## W (110), bare, reaction Mo(NMe2)4 → Mo(NMe2)3* + NMe2* (Mo(NMe2)4 = tetrakis(dimethylamido)molybdenum) at a full inhibitor layer of acetic acid (bound by AcOH → C2H3O2* + ½ H2; 7.4 per nm²), less one molecule per cell,, at a gas pressure of 10 Pa, in a 1.48 nm² simulation cell
transition-state theory on r2SCAN+rVV10 results
remark: not checked against measurements; from a constrained structure, not a true saddle; the final products' energy is unknown; the inhibitors move aside, over an unknown barrier; with estimated vibrations
log10 of the net rate per site in s⁻¹ at 150 °C, for this reaction in the absence of competing ones: -50.5
log10 of the net rate per site in s⁻¹ at 250 °C, for this reaction in the absence of competing ones: -42.1
log10 of the net rate per site in s⁻¹ at 350 °C, for this reaction in the absence of competing ones: -36.3

## amorphous Al2O3 with 7.2 OH per nm², reaction [C2H3O2]* + MoCp2H2 → H* + [C2H3O2]MoH(C5H5)2* (MoCp2H2 = bis(cyclopentadienyl)dihydridomolybdenum) at a full inhibitor layer of acetic acid (bound by AcOH + OH* → C2H3O2* + H2O; 5.4 per nm²), less one molecule per cell,, 1.11 nm² cell, gas at 10 Pa
transition-state theory on optB88-vdW//r2SCAN+rVV10 results
remark: not checked against measurements; from a constrained structure, not a true saddle; one patch of a glass that a learned potential made; the product can fall back, so it assumes a further step that takes 1 s; the reference layer relaxed to a lower form; the slab has a lower form; with estimated vibrations
log10 of the net rate per site in s⁻¹ at 150 °C, for this reaction in the absence of competing ones: -23.6
log10 of the net rate per site in s⁻¹ at 250 °C, for this reaction in the absence of competing ones: -21.7
log10 of the net rate per site in s⁻¹ at 350 °C, for this reaction in the absence of competing ones: -20.5

## amorphous Ta2O5 with 4.7 OH/nm², reaction O-H* + MoO2Br2 → O-MoOBr2(OH)*, at a gas pressure of 10 Pa, in a 1.27 nm² simulation cell
transition-state theory on ωB97M-V//r2SCAN+rVV10 results
remark: r2SCAN+rVV10 missed its lab check on sticking probabilities; a higher saddle may lie on the way; includes a surface proton's move; one patch of a glass that a learned potential made; other bonds change too; the product can fall back, so it assumes a further step that takes 1 s; the slab has a lower form; with estimated vibrations
log10 of the net rate per site in s⁻¹ at 150 °C, for this reaction in the absence of competing ones: 0.0
log10 of the net rate per site in s⁻¹ at 250 °C, for this reaction in the absence of competing ones: -1.6
log10 of the net rate per site in s⁻¹ at 350 °C, for this reaction in the absence of competing ones: -3.6
log10 of the net rate per site in s⁻¹ at 450 °C, for this reaction in the absence of competing ones: -5.0

## Cu2O(100) with 5.6 bridging OH per nm² (a model of copper's native oxide), reaction [C4H9S]* + HfCl4 → Cl* + [C4H9S]HfCl3 at a full inhibitor layer of butanethiol (bound by BuSH + OH* → C4H9S* + H2O; 5.6 per nm²), less one molecule per cell,, 1.43 nm² cell, gas at 10 Pa
transition-state theory on optB88-vdW//r2SCAN+rVV10 results
remark: not checked against measurements; from a constrained structure, not a true saddle; the true top may be higher; with estimated vibrations
log10 of the net rate per site in s⁻¹ at 150 °C, for this reaction in the absence of competing ones: -21.2
log10 of the net rate per site in s⁻¹ at 250 °C, for this reaction in the absence of competing ones: -17.2
log10 of the net rate per site in s⁻¹ at 350 °C, for this reaction in the absence of competing ones: -14.5

## m-ZrO2(-111) hydroxylated with 4.5 bridging OH nm⁻², reaction [C4H9S]* + Ru(tmm)(CO)3 → [C4H9S]Ru(tmm)(CO)2* + CO (Ru(tmm)(CO)3 = tricarbonyl(trimethylenemethane)ruthenium) at a full inhibitor layer of butanethiol (bound by BuSH + OH* → C4H9S* + H2O; 3.0 per nm²), at a gas pressure of 10 Pa, in a 1.33 nm² simulation cell
transition-state theory on optB88-vdW//r2SCAN+rVV10 results
remark: not checked against measurements; an unconfirmed saddle; with estimated vibrations
log10 of the net rate per site in s⁻¹ at 150 °C, for this reaction in the absence of competing ones: -9.9
log10 of the net rate per site in s⁻¹ at 250 °C, for this reaction in the absence of competing ones: -8.1
log10 of the net rate per site in s⁻¹ at 350 °C, for this reaction in the absence of competing ones: -6.9

## amorphous SiO2 with 4.1 OH/nm², reaction O-H* + HfCl4 → O-HfCl3* + HCl at a full inhibitor layer of methanesulfonic acid (bound by MeSO3H + OH* → CH3SO3* + H2O; 3.4 per nm²), at a gas pressure of 10 Pa, in a 1.45 nm² simulation cell
transition-state theory on rev-vdW-DF2//r2SCAN+rVV10 results
remark: not checked against measurements; one patch of a glass that a learned potential made; the slab has a lower form; with estimated vibrations
log10 of the net rate per site in s⁻¹ at 150 °C, for this reaction in the absence of competing ones: -8.8
log10 of the net rate per site in s⁻¹ at 250 °C, for this reaction in the absence of competing ones: -7.3
log10 of the net rate per site in s⁻¹ at 350 °C, for this reaction in the absence of competing ones: -6.3

## amorphous TiO2 with 4.1 OH/nm², reaction O-H* + MoCl5 → O-MoCl4* + HCl at a full inhibitor layer of (dimethylamino)trimethylsilane (bound by SiMe3(NMe2) + H* → SiC3H9* + C2H7N; 3.4 per nm²), less one molecule per cell,, at a gas pressure of 10 Pa, in a 1.46 nm² simulation cell
transition-state theory on optB88-vdW//r2SCAN+rVV10 results
remark: not checked against measurements; one patch of a glass that a learned potential made; with estimated vibrations
log10 of the net rate per site in s⁻¹ at 250 °C, for this reaction in the absence of competing ones: 0.3
log10 of the net rate per site in s⁻¹ at 400 °C, for this reaction in the absence of competing ones: -0.1
log10 of the net rate per site in s⁻¹ at 550 °C, for this reaction in the absence of competing ones: -0.4

## Ru (0001), bare, reaction Ti(NMe2)4 → C8H23N4Ti* + H* (by C-H scission; Ti(NMe2)4 = tetrakis(dimethylamido)titanium) at a full inhibitor layer of acetylacetone (enol) (bound by Hacac → C5H7O2* + ½ H2; 2.5 per nm²), at a gas pressure of 10 Pa, in a 1.57 nm² simulation cell
transition-state theory on optB88-vdW//r2SCAN+rVV10 results
remark: not checked against measurements; a product has no bond to the surface, and might desorb; assumes that the H is carried off; the inhibitors move aside, over an unknown barrier; with estimated vibrations
log10 of the net rate per site in s⁻¹ at 150 °C, for this reaction in the absence of competing ones: -11.6
log10 of the net rate per site in s⁻¹ at 250 °C, for this reaction in the absence of competing ones: -10.7
log10 of the net rate per site in s⁻¹ at 350 °C, for this reaction in the absence of competing ones: -10.0

## a-Si3N4 with 4.3 NH2/nm² and 4.3 NH/nm², reaction Mo(CO)6 → MoC6O6(NH2)* (in which the surface's Si-N bond parts, with what it took from the surface in brackets) at a full inhibitor layer of butanoic acid (bound by nPrCOOH + NH2* → C4H7O2* + NH3; 4.3 per nm²), at a gas pressure of 10 Pa, in a 1.16 nm² simulation cell
transition-state theory on ωB97M-V//r2SCAN+rVV10 results
remark: not checked against measurements; an unconfirmed saddle; its edge-sharing tetrahedra may be unusually reactive; one patch of a glass that a learned potential made; the product can fall back, so it assumes a further step that takes 1 s; the slab has a lower form; with estimated vibrations
log10 of the net rate per site in s⁻¹ at 150 °C, for this reaction in the absence of competing ones: -24.4
log10 of the net rate per site in s⁻¹ at 250 °C, for this reaction in the absence of competing ones: -20.8
log10 of the net rate per site in s⁻¹ at 350 °C, for this reaction in the absence of competing ones: -19.5

## amorphous HfO2 with 6.7 OH per nm², reaction MeSO3H → O3SMe* + H* (by O-H scission; MeSO3H = methanesulfonic acid), 1.19 nm² cell, gas at 10 Pa
transition-state theory on HSE06-D3(BJ)//r2SCAN+rVV10 results
remark: r2SCAN+rVV10 missed its lab check on sticking probabilities; no saddle was found; one patch of a glass that a learned potential made; the product can fall back, so it assumes a further step that takes 1 s
log10 of the net rate per site in s⁻¹ at 150 °C, for this reaction in the absence of competing ones: 4.4
log10 of the net rate per site in s⁻¹ at 250 °C, for this reaction in the absence of competing ones: 4.4
log10 of the net rate per site in s⁻¹ at 350 °C, for this reaction in the absence of competing ones: 3.0
log10 of the net rate per site in s⁻¹ at 450 °C, for this reaction in the absence of competing ones: 0.7

## bare Cu(111), reaction Ru(EtCp)2 → Ru(EtCp)* + EtCp* (Ru(EtCp)2 = bis(ethylcyclopentadienyl)ruthenium) at a full inhibitor layer of trichloro(propyl)silane (bound by Si(nPr)Cl3 → SiC3H7Cl2* + Cl*; 2.0 per nm²), 1.48 nm² cell, gas at 10 Pa
transition-state theory on r2SCAN+rVV10 results
remark: not checked against measurements; a surface atom is drawn up, over an unknown barrier; from a constrained structure, not a true saddle; the final products' energy is unknown; the inhibitors move aside, over an unknown barrier; with estimated vibrations
log10 of the net rate per site in s⁻¹ at 150 °C, for this reaction in the absence of competing ones: -23.4
log10 of the net rate per site in s⁻¹ at 250 °C, for this reaction in the absence of competing ones: -19.1
log10 of the net rate per site in s⁻¹ at 350 °C, for this reaction in the absence of competing ones: -16.1

## Pt (111), bare, reaction HfCl4 → HfCl3* + Cl* at a full inhibitor layer of acetic acid (bound by AcOH → C2H3O2* + ½ H2; 7.2 per nm²), less one molecule per cell,, at a gas pressure of 10 Pa, in a 1.67 nm² simulation cell
transition-state theory on rev-vdW-DF2//r2SCAN+rVV10 results
remark: not checked against measurements; an inhibitor lifts off the surface, over an unknown barrier; includes a rearrangement of the surface; the inhibitors move aside, over an unknown barrier; the product can fall back, so it assumes a further step that takes 1 s; with estimated vibrations
log10 of the net rate per site in s⁻¹ at 150 °C, for this reaction in the absence of competing ones: 1.8
log10 of the net rate per site in s⁻¹ at 250 °C, for this reaction in the absence of competing ones: -0.9
log10 of the net rate per site in s⁻¹ at 350 °C, for this reaction in the absence of competing ones: -2.7

## Si(100)-(2×1), with one H on each dimer atom, reaction Mo(PhEt)2 → Mo(PhEt)* + PhEt (with further changes of bonds; Mo(PhEt)2 = bis(ethylbenzene)molybdenum), 1.18 nm² cell, gas at 10 Pa
transition-state theory on rev-vdW-DF2//r2SCAN+rVV10 results
remark: this method missed its lab check on sticking probabilities; a lower path may exist; a structure isn't fully relaxed; an electron probably moves on adsorption; crowded by its periodic images; from a constrained structure, not a true saddle; other bonds change too; with estimated vibrations
log10 of the net rate per site in s⁻¹ at 150 °C, for this reaction in the absence of competing ones: -17.5
log10 of the net rate per site in s⁻¹ at 250 °C, for this reaction in the absence of competing ones: -14.5
log10 of the net rate per site in s⁻¹ at 350 °C, for this reaction in the absence of competing ones: -12.4
log10 of the net rate per site in s⁻¹ at 450 °C, for this reaction in the absence of competing ones: -10.8

## Mo (110), bare, reaction Mo(CO)6 → Mo(CO)5* + CO* at a full inhibitor layer of pyridine (bound by pyridine → C5H4N* + ½ H2; 4.6 per nm²), less one molecule per cell,, at a gas pressure of 10 Pa, in a 1.54 nm² simulation cell
transition-state theory on r2SCAN+rVV10 results
remark: not checked against measurements; from a constrained structure, not a true saddle; the rate leaves out the wait in a deeper state, so may be far too fast; the top may be a constrained point on the way into the layer; with estimated vibrations
log10 of the net rate per site in s⁻¹ at 150 °C, for this reaction in the absence of competing ones: 4.1
log10 of the net rate per site in s⁻¹ at 250 °C, for this reaction in the absence of competing ones: 3.5
log10 of the net rate per site in s⁻¹ at 350 °C, for this reaction in the absence of competing ones: 2.8

## bare Co(0001), reaction Ru(EtCp)(NC4H4) → Ru(EtCp)* + NC4H4* (Ru(EtCp)(NC4H4) = (ethylcyclopentadienyl)(pyrrolyl)ruthenium), 0.84 nm² cell, gas at 10 Pa
transition-state theory on optB88-vdW//r2SCAN+rVV10 results
remark: r2SCAN+rVV10 missed its lab check on sticking probabilities; crowded by its periodic images; from a constrained structure, not a true saddle; the adsorbed molecule has a nearly broken bond; the product can fall back, so it assumes a further step that takes 1 s; with estimated vibrations
log10 of the net rate per site in s⁻¹ at 150 °C, for this reaction in the absence of competing ones: -7.9
log10 of the net rate per site in s⁻¹ at 250 °C, for this reaction in the absence of competing ones: -6.3
log10 of the net rate per site in s⁻¹ at 350 °C, for this reaction in the absence of competing ones: -5.1
log10 of the net rate per site in s⁻¹ at 450 °C, for this reaction in the absence of competing ones: -4.3

## pristine TiN(100), reaction EtOH → C2H5O* + H* (by C-H scission, with the H going to the surface's N; EtOH = ethanol), at a gas pressure of 10 Pa, in a 1.16 nm² simulation cell
transition-state theory on optB88-vdW//r2SCAN+rVV10 results
remark: r2SCAN+rVV10 missed its lab check on sticking probabilities; the product can fall back, so it assumes a further step that takes 1 s; with estimated vibrations
log10 of the net rate per site in s⁻¹ at 150 °C, for this reaction in the absence of competing ones: -16.0
log10 of the net rate per site in s⁻¹ at 250 °C, for this reaction in the absence of competing ones: -15.3
log10 of the net rate per site in s⁻¹ at 350 °C, for this reaction in the absence of competing ones: -14.9
log10 of the net rate per site in s⁻¹ at 450 °C, for this reaction in the absence of competing ones: -14.5

## bare Si-Co-Si-terminated CoSi2(111) surface, reaction Hf(NMe2)4 → Hf(NMe2)3* + NMe2* (Hf(NMe2)4 = tetrakis(dimethylamido)hafnium), at a gas pressure of 10 Pa, in a 1.10 nm² simulation cell
transition-state theory on rev-vdW-DF2//r2SCAN+rVV10 results
remark: this method missed its lab check on sticking probabilities; crowded by its periodic images; the product can fall back, so it assumes a further step that takes 1 s
log10 of the net rate per site in s⁻¹ at 150 °C, for this reaction in the absence of competing ones: -2.9
log10 of the net rate per site in s⁻¹ at 250 °C, for this reaction in the absence of competing ones: -2.3
log10 of the net rate per site in s⁻¹ at 350 °C, for this reaction in the absence of competing ones: -2.0
log10 of the net rate per site in s⁻¹ at 450 °C, for this reaction in the absence of competing ones: -2.1

## OH-terminated a-WO3 (4.1 OH/nm²) as a model for tungsten native oxide, reaction O-H* + MoCl5 → O-MoCl4* + HCl, at a gas pressure of 10 Pa, in a 1.46 nm² simulation cell
transition-state theory on HSE06-D3(BJ)//r2SCAN+rVV10 results
remark: r2SCAN+rVV10 missed its lab check on sticking probabilities; a lower path may exist; one patch of a glass that a learned potential made
log10 of the net rate per site in s⁻¹ at 150 °C, for this reaction in the absence of competing ones: -1.2
log10 of the net rate per site in s⁻¹ at 250 °C, for this reaction in the absence of competing ones: 1.1
log10 of the net rate per site in s⁻¹ at 350 °C, for this reaction in the absence of competing ones: 1.0
log10 of the net rate per site in s⁻¹ at 450 °C, for this reaction in the absence of competing ones: 0.9

## amorphous InGaZnO4 with 6.9 OH/nm², reaction O-[C3H9Si]* + HfCl4 → O-HfCl3* + [C3H9Si]Cl at a full inhibitor layer of (dimethylamino)trimethylsilane (bound by SiMe3(NMe2) + H* → SiC3H9* + C2H7N; 3.4 per nm²), at a gas pressure of 10 Pa, in a 1.16 nm² simulation cell
transition-state theory on ωB97M-V//r2SCAN+rVV10 results
remark: not checked against measurements; one patch of a glass that a learned potential made; the slab has a lower form; with estimated vibrations
log10 of the net rate per site in s⁻¹ at 150 °C, for this reaction in the absence of competing ones: -18.1
log10 of the net rate per site in s⁻¹ at 250 °C, for this reaction in the absence of competing ones: -15.0
log10 of the net rate per site in s⁻¹ at 350 °C, for this reaction in the absence of competing ones: -12.9

## hydroxylated (0001) face of hexagonal wurtzite ZnO with OH in bridging positions at 5.6 groups per nm², reaction SiMe3(NMe2) → SiMe3* + NMe2* (SiMe3(NMe2) = (dimethylamino)trimethylsilane), at a gas pressure of 10 Pa, in a 1.08 nm² simulation cell
transition-state theory on optB88-vdW//r2SCAN+rVV10 results
remark: r2SCAN+rVV10 missed its lab check on sticking probabilities; includes a rearrangement of the surface; other bonds change too; the polar slab has an unscreened field; the product can fall back, so it assumes a further step that takes 1 s; the saddle may be that of another motion
log10 of the net rate per site in s⁻¹ at 150 °C, for this reaction in the absence of competing ones: 0.3
log10 of the net rate per site in s⁻¹ at 250 °C, for this reaction in the absence of competing ones: -0.4
log10 of the net rate per site in s⁻¹ at 350 °C, for this reaction in the absence of competing ones: -1.4
log10 of the net rate per site in s⁻¹ at 450 °C, for this reaction in the absence of competing ones: -3.2